Computed values

AgCuZnSiTe4 (space group I-4) by r²SCAN with spin–orbit coupling (remark: The undoped crystal's own electrons and holes change the coefficient by 10 μV/K or more up to 10¹⁹ per cm³ at 600 K and up to 10¹⁹ at 900 K, and the second set's often at heavier doping and lower temperature too. Those values, of which some even have their sign reversed, hang on the gap, and on giving electrons and holes the same relaxation time. r2SCAN usually makes a gap too narrow. HSE06 gives these bands a gap of 0.79 eV) -> equilibrium electron-hole pair density of the undoped crystal at 300 K 7.8e+15 cm^-3, equilibrium electron-hole pair density of the undoped crystal at 600 K 8.1e+17 cm^-3, equilibrium electron-hole pair density of the undoped crystal at 900 K 5.6e+18 cm^-3
Ca3InAs2N (space group Immm) by HSE06 with spin–orbit coupling -> equilibrium electron-hole pair density of the undoped crystal at 300 K 7.3e+17 cm^-3, equilibrium electron-hole pair density of the undoped crystal at 600 K 3.6e+18 cm^-3, equilibrium electron-hole pair density of the undoped crystal at 900 K 1.1e+19 cm^-3
YAsS (space group Pnma) by HSE06 with spin–orbit coupling -> equilibrium electron-hole pair density of the undoped crystal at 300 K 1.7e+18 cm^-3, equilibrium electron-hole pair density of the undoped crystal at 600 K 9.3e+18 cm^-3, equilibrium electron-hole pair density of the undoped crystal at 900 K 2e+19 cm^-3
BiScO4 (space group Cmmm) by HSE06 with spin–orbit coupling -> equilibrium electron-hole pair density of the undoped crystal at 900 K 8e+14 cm^-3
Ag9BS6 (space group P1) by r²SCAN with spin–orbit coupling (remark: The undoped crystal's own electrons and holes change the coefficient by 10 μV/K or more up to 10¹⁸ per cm³ at 600 K and up to 10¹⁹ at 900 K, and the second set's often at heavier doping and lower temperature too. Those values, of which some even have their sign reversed, hang on the gap, and on giving electrons and holes the same relaxation time. r2SCAN usually makes a gap too narrow. HSE06 gives these bands a gap of 1.17 eV) -> equilibrium electron-hole pair density of the undoped crystal at 600 K 1.1e+17 cm^-3, equilibrium electron-hole pair density of the undoped crystal at 900 K 1.7e+18 cm^-3
NbSe2Cl2 (space group P-1) by HSE06 with spin–orbit coupling -> equilibrium electron-hole pair density of the undoped crystal at 900 K 5.6e+15 cm^-3
HfZr2Se6 (space group P-3m1) by r²SCAN with spin–orbit coupling (remark: The undoped crystal's own electrons and holes change the coefficient by 10 μV/K or more up to 10¹⁸ per cm³ at 600 K and up to 10¹⁹ at 900 K, and the second set's often at heavier doping and lower temperature too. Those values hang on the gap, and on giving electrons and holes the same relaxation time. r2SCAN usually makes a gap too narrow. HSE06 gives these bands a gap of 0.82 eV) -> equilibrium electron-hole pair density of the undoped crystal at 300 K 2e+15 cm^-3, equilibrium electron-hole pair density of the undoped crystal at 600 K 8.4e+17 cm^-3, equilibrium electron-hole pair density of the undoped crystal at 900 K 8.4e+18 cm^-3
Ca2Sb2O2Se3 (space group C2/m) by r²SCAN with spin–orbit coupling (remark: The undoped crystal's own electrons and holes change the coefficient by 10 μV/K or more up to 10¹⁸ per cm³ at 600 K and up to 10¹⁹ at 900 K, and the second set's often at heavier doping and lower temperature too. Those values hang on the gap, and on giving electrons and holes the same relaxation time. r2SCAN usually makes a gap too narrow. HSE06 gives these bands a gap of 0.63 eV) -> equilibrium electron-hole pair density of the undoped crystal at 300 K 3.6e+15 cm^-3, equilibrium electron-hole pair density of the undoped crystal at 600 K 5.8e+17 cm^-3, equilibrium electron-hole pair density of the undoped crystal at 900 K 4.4e+18 cm^-3
copper selenophosphate (Cu3PSe4) (space group I-42m) by r²SCAN with spin–orbit coupling (remark: The undoped crystal's own electrons and holes change the coefficient by 10 μV/K or more up to 10¹⁸ per cm³ at 300 K, up to 10¹⁹ at 600 K and up to 10²⁰ at 900 K, and the second set's often at heavier doping and lower temperature too. Those values, of which some even have their sign reversed, hang on the gap, and on giving electrons and holes the same relaxation time. r2SCAN usually makes a gap too narrow. HSE06 gives these bands a gap of 0.89 eV) -> equilibrium electron-hole pair density of the undoped crystal at 300 K 1.7e+17 cm^-3, equilibrium electron-hole pair density of the undoped crystal at 600 K 6.4e+18 cm^-3, equilibrium electron-hole pair density of the undoped crystal at 900 K 3.2e+19 cm^-3
ordered GaSe0.75S0.25 (space group P6_3mc) by r²SCAN with spin–orbit coupling -> equilibrium electron-hole pair density of the undoped crystal at 900 K 6.4e+15 cm^-3
PrAuSn (space group P6_3mc) by HSE06 -> equilibrium electron-hole pair density of the undoped crystal at 300 K 1.7e+20 cm^-3, equilibrium electron-hole pair density of the undoped crystal at 600 K 2.1e+20 cm^-3, equilibrium electron-hole pair density of the undoped crystal at 900 K 2.5e+20 cm^-3
MgHg2Se2S (space group Cmc2_1) by r²SCAN with spin–orbit coupling (remark: The undoped crystal's own electrons and holes change the coefficient by 10 μV/K or more up to 10¹⁸ per cm³ at 900 K, and the second set's often at heavier doping and lower temperature too. Those values hang on the gap, and on giving electrons and holes the same relaxation time. r2SCAN usually makes a gap too narrow. HSE06 gives these bands a gap of 1.21 eV) -> equilibrium electron-hole pair density of the undoped crystal at 600 K 1.1e+16 cm^-3, equilibrium electron-hole pair density of the undoped crystal at 900 K 2.7e+17 cm^-3
Ca2AgTaO6 (space group P2_1/m) by HSE06 with spin–orbit coupling -> equilibrium electron-hole pair density of the undoped crystal at 900 K 1.7e+16 cm^-3
Zn3Te2Se (space group Cc) by r²SCAN with spin–orbit coupling -> equilibrium electron-hole pair density of the undoped crystal at 900 K 1.2e+15 cm^-3
ZrP2Se6 (space group R3) by r²SCAN with spin–orbit coupling -> equilibrium electron-hole pair density of the undoped crystal at 900 K 1.7e+16 cm^-3
PbSn3Te4 (space group Cmmm) by HSE06 with spin–orbit coupling -> equilibrium electron-hole pair density of the undoped crystal at 300 K 9.9e+17 cm^-3, equilibrium electron-hole pair density of the undoped crystal at 600 K 4.3e+18 cm^-3, equilibrium electron-hole pair density of the undoped crystal at 900 K 1.3e+19 cm^-3
BeP2 (space group P21/c) by HSE06 with spin–orbit coupling -> equilibrium electron-hole pair density of the undoped crystal at 900 K 2.6e+15 cm^-3
Ba2NCl (space group R-3m) by r²SCAN with spin–orbit coupling (remark: The undoped crystal's own electrons and holes change the coefficient by 10 μV/K or more up to 10¹⁸ per cm³ at 900 K, and the second set's often at heavier doping and lower temperature too. Those values hang on the gap, and on giving electrons and holes the same relaxation time. r2SCAN usually makes a gap too narrow. HSE06 gives these bands a gap of 1.88 eV) -> equilibrium electron-hole pair density of the undoped crystal at 600 K 3.1e+15 cm^-3, equilibrium electron-hole pair density of the undoped crystal at 900 K 2.9e+17 cm^-3
Ca2AgScTe4 (space group P2/m) by HSE06 with spin–orbit coupling -> equilibrium electron-hole pair density of the undoped crystal at 600 K 2.8e+16 cm^-3, equilibrium electron-hole pair density of the undoped crystal at 900 K 7.1e+17 cm^-3
TaS5 (space group P2_1/m) by HSE06 with spin–orbit coupling -> equilibrium electron-hole pair density of the undoped crystal at 300 K 4.2e+21 cm^-3, equilibrium electron-hole pair density of the undoped crystal at 600 K 4.2e+21 cm^-3, equilibrium electron-hole pair density of the undoped crystal at 900 K 4.2e+21 cm^-3
Na2AgSb (space group Cmcm) by HSE06 with spin–orbit coupling -> equilibrium electron-hole pair density of the undoped crystal at 600 K 2.6e+15 cm^-3, equilibrium electron-hole pair density of the undoped crystal at 900 K 1.6e+17 cm^-3
Ba5P4 (space group Cmce) by HSE06 with spin–orbit coupling -> equilibrium electron-hole pair density of the undoped crystal at 900 K 3.4e+16 cm^-3
thulium pentaphosphide (TmP5) (space group P2_1/m) by r²SCAN with spin–orbit coupling (remark: The undoped crystal's own electrons and holes change the coefficient by 10 μV/K or more up to 10¹⁹ per cm³ at 600 K and up to 10²⁰ at 900 K, and the second set's often at heavier doping and lower temperature too. Those values, of which some even have their sign reversed, hang on the gap, and on giving electrons and holes the same relaxation time. r2SCAN usually makes a gap too narrow. In the DFT code and without spin-orbit coupling, HSE06 gives these bands a gap of 0.69 eV) -> equilibrium electron-hole pair density of the undoped crystal at 300 K 2.8e+16 cm^-3, equilibrium electron-hole pair density of the undoped crystal at 600 K 1.9e+18 cm^-3, equilibrium electron-hole pair density of the undoped crystal at 900 K 1.1e+19 cm^-3
CoSi3P3 (space group P21) by HSE06 with spin–orbit coupling -> equilibrium electron-hole pair density of the undoped crystal at 900 K 3.3e+15 cm^-3